- amorphous In-Zn oxide (In:Zn = 1:5), O atom (bonded to 2 In and 2 Zn; 3.08 Å from the defect) at interstitial H (charge -1; as H on metal; nearest metals Zn at 1.7 Å, Zn at 1.7 Å, In at 2.7 Å, In at 3.0 Å and Zn at 3.0 Å): HSE06 on r²SCAN geometries (remark: such values missed their lab check; a learned potential made the glass; usually not the lowest form at this charge) quadrupole coupling C_Q of ¹⁷O 3.69 MHz
- amorphous InGaZnO4 quenched at 270 K/ps, Ga atom (bonded to 4 O; 2.85 Å from the defect) at an O vacancy holding two H (charge +2; as one H on metal and a hydroxyl; the missing O was bonded to 2 Ga and 1 Zn; nearest metals Ga at 1.8 Å, Zn at 1.9 Å, Ga at 2.4 Å, In at 2.8 Å and Zn at 3.6 Å): LAK on r²SCAN geometries (remark: such values missed their lab check; a learned potential made the glass; includes a lasting rearrangement of the glass) quadrupole coupling C_Q of ⁷¹Ga 14.7 MHz